Simulation summary

r2SCAN+rVV10 predicts that GaGeSe (#166) has a mass per unit volume of 5.09 g/cc, an E_hull (compound itself excluded from the hull) of 8 meV atom⁻¹ and a cohesive energy per atom of 3.71 eV atom⁻¹.

DFT (r2SCAN) predicts that Na11Te4F3 (I4mm) has a mass per unit volume of 3.36 g/cc, an E_hull (compound itself excluded from the hull) of 46 meV atom⁻¹ and a cohesive energy per atom of 3.00 eV atom⁻¹.